Calculated properties

WSnS4 (Cm) by r²SCAN → average DOS within approximately ±0.2 eV of the Fermi level 0.254 states/eV per atom